Calculations on Pnma NdScO3(100) on Pm-3m SrTiO3(110) with r2SCAN+rVV10 yield a work of separation of 2.94 J/m², a shortest distance across of 1.98 Å and an interface dipole of -0.284 eV. Calculations on the Ga₀.₂₅Al₀.₇₅As/MgS interface, coherently strained to (110)-oriented GaAs with HSE06 + spin-orbit coupling yield a hole barrier from the first layer into the second of 2.48 eV, a computed first layer's gap of 1.95 eV and a computed second layer's gap of 4.53 eV. Calculations on a P4₂/mnm MoO₂(100)/I-42d CuAlS₂(103) junction with r2SCAN+rVV10 (remark: this method failed a lab check: work of separation) yield a work of separation of 1.59 J/m². Calculations on F-43m ZnSe(110) on I-42d AgAlTe2(101) with r2SCAN+rVV10 with HSE06 band edges yield a valence offset (film less substrate) of -0.628 eV and a conduction offset (film less substrate) of -0.248 eV. Calculations on a R-3c TeO₃(0001)/P6₃/mmc WSe₂(0001) junction with r2SCAN+rVV10 yield a work of separation of 0.638 J/m², a shortest distance across of 1.68 Å and an interface dipole of 3.05 eV. Calculations on Hf3Si2 on ZnSe(110) with DFT-r2SCAN yield an interface energy of 0.328 J/m². With HSEsol, we obtain for Al₂HgMg₄Te₈ in I-4m2 a computed least direct gap of 1.76 eV, a computed band gap with spin-orbit coupling of 1.52 eV, a density of 4.70 g/cm³ and an energy above competing phases of 33 meV/atom. Calculations on AlOZr₃ in Pm-3m with DFT-r2SCAN yield an energy of formation of -1.26 eV/atom. With HSE06 + spin-orbit coupling, we obtain for the Ga₀.₅₆₂₅In₀.₄₃₇₅As/AlSb₀.₁₈₇₅As₀.₈₁₂₅ interface, coherently strained to (001)-oriented In₀.₂₅Ga₀.₇₅As an electron barrier from the first layer into the second of 0.555 eV, a hole barrier from the first layer into the second of 0.346 eV, a computed first layer's gap of 0.747 eV and a computed second layer's gap of 1.65 eV. Calculations on β-Ga2O3/β-Al0.75In0.5Ga0.75O3 on β-Ga2O3(−201) with a dielectric-dependent hybrid + spin-orbit coupling (remark: this method failed a lab check: barrier for holes) yield a hole barrier from the first layer into the second of -0.261 eV. With r2SCAN+rVV10, we obtain for a C2/m TaTe₂(20-1)/Pm-3m Ca₃SnO(100) junction (remark: this method failed a lab check: work of separation) a work of separation of 1.05 J/m². Calculations on C₂DyRu₄ScSi₂ in Amm2 with DFT-PBEsol (remark: 4f levels left out) yield a computed band gap of 0.00 eV.